Within r2SCAN-D4//ωB97X-D3(BJ), gas-phase formation of a rearranged OAc⁺ ion via e⁻ + TaCl4(OAc) → TaCl4 + OAc⁺ + 2e⁻ (remark: not checked against measurements) is found to have a 0 K thermochemical threshold energy of 12.14 eV.
Within ωB97M-V//ωB97X-D3(BJ), the gas-phase EI fragmentation TaO2Cl + e⁻ → [TaO2]⁺ + Cl + 2e⁻ (remark: not checked against measurements) is found to have a 0 K thermochemical threshold energy of 13.25 eV.
gas-phase negative ion formation via e⁻ + FeH(CO) → Fe(CO) + H⁻ was studied in CCSD(T)//ωB97X-D3(BJ) (remark: not checked against measurements; a ground state's spin is unsure), where its 0 K thermochemical threshold energy equals 2.51 eV.
Within ωB97M-V//ωB97X-D3(BJ), the electron-attachment-induced fragmentation of vapor-phase CHBrI2 into CHI2⁻ and neutral Br (remark: not checked against measurements) is found to have a 0 K thermochemical threshold energy of 0.55 eV.
Within ωB97M-V//ωB97X-D3(BJ), the gas-phase dissociative ionization e⁻ + RhCp2 → RhCp + Cp⁺ + 2 e⁻ (remark: not checked against measurements) is found to have a 0 K thermochemical threshold energy of 12.00 eV.
Within B2GP-PLYP-D3(BJ)//ωB97X-D3(BJ), the gas-phase dissociative ionization e⁻ + GeCl2(NHMe2) → GeCl2⁺ + HNMe2 + 2 e⁻ (remark: not checked against measurements) is found to have a 0 K thermochemical threshold energy of 11.29 eV.
the electron-attachment-induced fragmentation of vapor-phase SiH2BrI into SiH2Br⁻ and neutral I was studied in PBE0-D3(BJ)//ωB97X-D3(BJ) (remark: not checked against measurements), where its 0 K thermochemical threshold energy equals 1.20 eV.
Within B2GP-PLYP-D3(BJ)//ωB97X-D3(BJ), the gas-phase dissociative electron attachment e⁻ + HfCp(NH2)3 → Hf(NH2)3 + Cp⁻ (remark: not checked against measurements) is found to have a 0 K thermochemical threshold energy of 2.66 eV.
Within r2SCAN-D4//ωB97X-D3(BJ), the gas-phase dissociative electron attachment e⁻ + ZnMe(OSiMe3) → ZnMe⁻ + OSiMe3 (remark: not checked against measurements) is found to have a 0 K thermochemical threshold energy of 3.70 eV.
the reaction TiF4(PH3)(g) + e⁻ → TiF3(PH3)⁺(g) + F⁻(g) + e⁻ was studied in B2GP-PLYP-D3(BJ)//ωB97X-D3(BJ) (remark: not checked against measurements), where its 0 K thermochemical threshold energy equals 9.37 eV.
the electron-attachment-induced fragmentation of vapor-phase CoHF into CoH⁻ and neutral F was studied in PBE0-D3(BJ)//ωB97X-D3(BJ) (remark: not checked against measurements; a ground state's spin is unsure), where its 0 K thermochemical threshold energy equals 4.29 eV.
the electron-attachment-induced fragmentation of vapor-phase AlH2(NCO) into AlH(NCO)⁻ and neutral H was studied in ωB97M-V//ωB97X-D3(BJ) (remark: not checked against measurements), where its 0 K thermochemical threshold energy equals 1.97 eV.
Within CCSD(T)//ωB97X-D3(BJ), the gas-phase dissociative electron attachment e⁻ + AlMe(CF3) → Al(CF3)⁻ + CH3 (remark: not checked against measurements) is found to have a 0 K thermochemical threshold energy of 1.10 eV.
Within B2GP-PLYP-D3(BJ)//ωB97X-D3(BJ), the gas-phase ion-pair formation e⁻ + MoCpCl(CO) → MoCl(CO)⁺ + Cp⁻ + e⁻ (remark: not checked against measurements) is found to have a 0 K thermochemical threshold energy of 10.24 eV.
Within r2SCAN-D4//ωB97X-D3(BJ), the gas-phase dissociative electron attachment e⁻ + Pt(MeCp)Me2 → Pt(MeCp)Me + CH3⁻ (remark: not checked against measurements; a ground state's spin is unsure) is found to have a 0 K thermochemical threshold energy of 2.59 eV.
Within B2GP-PLYP-D3(BJ)//ωB97X-D3(BJ), the gas-phase electron-impact dissociative ionization Fe(CO) + e⁻ → Fe⁺ + CO + 2e⁻ (remark: not checked against measurements; a ground state's spin is unsure; the neutral has a lower form) is found to have a 0 K thermochemical threshold energy of 8.11 eV.
the gas-phase dissociative ionization e⁻ + SnCl4(OMe2) → SnCl4 + Me2O⁺ + 2 e⁻ was studied in B2GP-PLYP-D3(BJ)//ωB97X-D3(BJ) (remark: not checked against measurements), where its 0 K thermochemical threshold energy equals 10.24 eV.
Within PBE0-D3(BJ)//ωB97X-D3(BJ), the gas-phase EI fragmentation WOS2 + e⁻ → [WOS]⁺ + S + 2e⁻ (remark: not checked against measurements) is found to have a 0 K thermochemical threshold energy of 12.99 eV.
the gas-phase ion-pair formation e⁻ + HNEtMe → CH2NHMe⁺ + CH3⁻ + e⁻ (parent molecule: ethylmethylamine) was studied in r2SCAN-D4//ωB97X-D3(BJ) (remark: not checked against measurements), where its 0 K thermochemical threshold energy equals 9.22 eV.
Within B2GP-PLYP-D3(BJ)//ωB97X-D3(BJ), the gas-phase dissociative electron attachment e⁻ + O2 → O⁻ + O (parent molecule: oxygen) (remark: not checked against measurements) is found to have a 0 K thermochemical threshold energy of 3.67 eV.
the gas-phase dissociative ionization e⁻ + SnH2(NMe2) → SnH(NMe2)⁺ + H + 2 e⁻ was studied in ωB97M-V//ωB97X-D3(BJ) (remark: not checked against measurements), where its 0 K thermochemical threshold energy equals 9.22 eV.
the reaction SeOBr2(g) + e⁻ → SeOBr⁺(g) + Br⁻(g) + e⁻ was studied in CCSD(T)//ωB97X-D3(BJ) (remark: not checked against measurements), where its 0 K thermochemical threshold energy equals 7.64 eV.
the reaction ZrF3Cl(g) + e⁻ → ZrF3⁺(g) + Cl⁻(g) + e⁻ was studied in ωB97M-V//ωB97X-D3(BJ) (remark: not checked against measurements), where its 0 K thermochemical threshold energy equals 9.38 eV.
the gas-phase dissociative ionization e⁻ + InO → In + O⁺ + 2 e⁻ was studied in PBE0-D3(BJ)//ωB97X-D3(BJ) (remark: not checked against measurements), where its 0 K thermochemical threshold energy equals 17.12 eV.